According to PBEsol, Mg2CuAlS4 in I-42m has a bulk modulus B of 71 GPa. According to r2SCAN, orthorhombic Cu₂Se in Cmcm has a bulk modulus B of 48 GPa. According to PBEsol, monoclinic Ag₂CdGeTe₃Se in Cm has a bulk modulus B of 47 GPa. According to MACE-MPA-0 (machine-learned potential), tetragonal Pt₅Cu₃ in P4/mmm has a bulk modulus B of 198 GPa. At the PET-MAD-S 1.6 (machine-learned potential) level, hexagonal Hf₅Al in P6̄2m shows a bulk modulus B of 92 GPa. At the PBEsol level, tetragonal Cu₂NiSn in P4/nmm shows a bulk modulus B of 150 GPa. According to PET-OMAD-S (machine-learned potential), YScTe4 in C2/m has a bulk modulus B of 50 GPa. According to PBEsol, GaBN2 in R3m has a bulk modulus B of 246 GPa. At the PET-OMat-S (machine-learned potential) level, rhombohedral Cs₃K₂AuP₂ in R3̄m shows a bulk modulus B of 17 GPa. According to r2SCAN, tetragonal Al₂S₃ in I4₁md has a bulk modulus B of 35 GPa. At the MACE-MPA-0 (machine-learned potential) level, tetragonal RbNa₂AgO₂ in I4/mmm (on the lattice of CsNa2AgO2) shows a bulk modulus B of 25 GPa. At the LDA level, cubic WC shows a bulk modulus B of 403 GPa. When WC (WC-type (Bh), P-6m2) is measured, the bulk modulus is 384 GPa (given as compressive modulus). At the Stillinger-Weber (force field) level, monoclinic HgZn₃SSe₃ in Cm shows a bulk modulus B of 69 GPa. According to PBEsol, orthorhombic GaVSe₄ in Pnc2 has a bulk modulus B of 78 GPa. According to r2SCAN, tetragonal AgCu in P4/mmm has a bulk modulus B of 126 GPa. According to r2SCAN, TiNi2Zn in P4/mmm has a bulk modulus B of 168 GPa. According to PET-OMat-S (machine-learned potential), cubic Nb₆MnIn in Pm3̄ has a bulk modulus B of 179 GPa. At the GFN1-xTB (tight binding) level, trigonal Sn₆GeSi₅ in P3m1 shows a bulk modulus B of 59 GPa. At the HSE06 level, tetragonal PdPtLiZn in I4/mmm shows a bulk modulus B of 123 GPa. At the MACE-MPA-0 (machine-learned potential) level, Cd4MgO5 in I4/m shows a bulk modulus B of 125 GPa. At the MACE-MPA-0 (machine-learned potential) level, TiVGe in I4/mmm shows a bulk modulus B of 151 GPa. According to PET-MAD-S 1.6 (machine-learned potential), monoclinic BeZn₂Te₂Se in Cm has a bulk modulus B of 53 GPa. According to r2SCAN, tetragonal Al₄SnSb₂Se in I4̄2m (on the lattice of Ga4SnSb2Se) has a bulk modulus B of 56 GPa. At the WC level, cubic LiZrRhSi in F4̄3m shows a bulk modulus B of 154 GPa. According to r2SCAN, monoclinic Al₅GaNP₃As₂ in Pm has a bulk modulus B of 92 GPa. At the r2SCAN level, tetragonal IrNi₈ in I4/mmm shows a bulk modulus B of 229 GPa. According to PET-OMAD-S (machine-learned potential), orthorhombic HfZr₃CN₂ in Imm2 has a bulk modulus B of 194 GPa. According to rev-vdW-DF2, monoclinic PtSe₂O₈ in C2/m (on the lattice of PtS2O8) has a bulk modulus B of 35 GPa. According to r2SCAN, Ni2Au in P-3m1 has a bulk modulus B of 179 GPa. According to HSE06, cubic V₆SnPb in Pm3̄ (on the lattice of V6AlSn) has a bulk modulus B of 235 GPa. At the r2SCAN level, cubic MnF₃ in Pm3̄m shows a bulk modulus B of 116 GPa. According to MACE-MPA-0 (machine-learned potential), cubic Nb₄Mn₄Ni₄Al₃Ga in P4̄3m has a bulk modulus B of 148 GPa.